Within transition-state theory on ωB97M-V//r²SCAN+rVV10, the reaction Cl* + H* → HCl(g) (recombinative desorption) with one atom from each of two neighbouring top atoms that aren't dimerised (GeH-Cl and GeH-H) on 2×1-reconstructed Si(001), otherwise H-terminated (surface supercell of 2.36 nm²) (remark: r2SCAN+rVV10 missed its lab check on barriers; a higher saddle may lie on the way; a lower path may exist; the surface rearranged as it relaxed) is found to have a decadic logarithm of the kinetic constant for passing over the barrier, k in s⁻¹, at 400 °C of -1.1, a decadic logarithm of the kinetic constant for passing over the barrier, k in s⁻¹, at 600 °C of 2.1, a decadic logarithm of the kinetic constant for passing over the barrier, k in s⁻¹, at 800 °C of 4.2 and a decadic logarithm of the kinetic constant for passing over the barrier, k in s⁻¹, at 1000 °C of 5.6.